Q: What does the study of adsorption in HSE06 (starting from r2SCAN's structures) give for the (100) surface of Ti2Ni2In in P42/mnm?
A: The nitrogen adsorption energy calculated with the HSE06 hybrid functional is -2.12 eV, the oxygen adsorption energy calculated with the HSE06 hybrid functional is -2.69 eV and the HSE06 adsorption energy difference ΔE_N* − ΔE_O* is 0.565 eV.

Q: What does the study of adsorption in HSE06 (starting from r2SCAN's structures) give for the (11-21) LaNi<sub>3</sub>Cu<sub>2</sub> surface in P6/mmm?
A: The nitrogen adsorption energy calculated with the HSE06 hybrid functional is -0.45 eV, the oxygen adsorption energy calculated with the HSE06 hybrid functional is -0.97 eV and the HSE06 adsorption energy difference ΔE_N* − ΔE_O* is 0.517 eV.

Task: estimate the the study of adsorption in HSE06 (starting from r2SCAN's structures) result for the (110) C15 HfW<sub>2</sub> surface in Fd-3m.
Answer: nitrogen adsorption energy calculated with the HSE06 hybrid functional -3.41 eV, oxygen adsorption energy calculated with the HSE06 hybrid functional -3.07 eV and HSE06 adsorption energy difference ΔE_N* − ΔE_O* -0.345 eV

Q: What does the study of adsorption in HSE06 (starting from r2SCAN's structures) give for the (110) surface of LaNi3Rh2 in Cmmm (remark: on one of two sides that nearly tie)?
A: The nitrogen adsorption energy calculated with the HSE06 hybrid functional is -0.55 eV and the HSE06 adsorption energy difference ΔE_N* − ΔE_O* is 0.268 eV.

Q: What does the study of adsorption in HSE06 (starting from r2SCAN's structures) give for the (001) surface of Ce2Ni2Rh4B in I4/mmm?
A: The nitrogen adsorption energy calculated with the HSE06 hybrid functional is -0.11 eV, the oxygen adsorption energy calculated with the HSE06 hybrid functional is -1.16 eV and the HSE06 adsorption energy difference ΔE_N* − ΔE_O* is 1.053 eV.